First-principles data

## Hf₂TiS₃ (space group P6̄2c, No. 190)
SCAN results
remark: doubtful: it includes the strain energy of another functional's geometry
mixing energy relative to TiS and HfS in the P6̄m2 structure: 9.215 meV per atom